First-principles data

Formula  Symmetry  Case  Functional  Result  experiment
AlPd$_{2}$Hf$_{2}$Sb  I$\bar{4}$2d  inner-shell 3d5/2 electrons of Sb atoms  HSE06  binding energy below the valence band edge 525.28 eV  -
augelite Al$_{2}$PO$_{7}$H$_{3}$  -  n-type conduction  r2SCAN with spin–orbit coupling  Seebeck coefficient at 600 K and a carrier concentration of 1e+18 cm⁻³ -492 μV/K; Seebeck coefficient at 600 K and a carrier concentration of 1e+19 cm⁻³ -296 μV/K; Seebeck coefficient at 600 K and a carrier concentration of 1e+20 cm⁻³ -122 μV/K  -
ZnNa$_{2}$Si$_{2}$O$_{6}$  Fdd2  -  r²SCAN  energy above the hull (EAH) 0.0 meV/atom; cohesive energy 5.27 eV atom⁻¹; crystal density 3.11 g/cc  density 3.1 g/cm³ (zinc chkalovite)
Pb$_{6}$S$_{5}$  C2/m  n-type conduction  HSE06 with spin–orbit coupling  Seebeck coefficient at room temperature and a carrier concentration of 1e+18 cm⁻³ -13 μV/K; Seebeck coefficient at room temperature and a carrier concentration of 1e+19 cm⁻³ -15 μV/K; Seebeck coefficient at room temperature and a carrier concentration of 1e+20 cm⁻³ -33 μV/K; Seebeck coefficient at room temperature and a carrier concentration of 1e+21 cm⁻³ -41 μV/K  -